DFT results

* Ag8In2Sn (C2/m), (001) surface, 12.7 Å film: LDA E_vac − E_F 4.55 eV